Calculated properties

Calculations on the gas-phase reaction GeCl2(OiPr)2 → GeCl(OiPr)2 + Cl with a collision-limit estimate on ωB97M-V//PBE0-D3(BJ) (remark: not checked against measurements) yield a maximum possible log10 k∞ at 200 °C, k∞ in s⁻¹ of -25.6, a maximum possible log10 k∞ at 300 °C, k∞ in s⁻¹ of -18.1 and a maximum possible log10 k∞ at 400 °C, k∞ in s⁻¹ of -12.8.